Computed values

Mg3ZnS3O [Amm2] by LDA (VWN) (remark: doubtful: it includes the strain energy of another functional's geometry) => enthalpy of mixing ΔH_mix from the Cmmm end members Mg3ZnO4 and Mg3ZnS4 48.22 meV per atom
Mg3ZnSO3 [Amm2] by BLYP+D3 (remark: doubtful: the cell and its end members may not have kept one structure) => enthalpy of mixing ΔH_mix from the Cmmm end members Mg3ZnO4 and Mg3ZnS4 218.6 meV per atom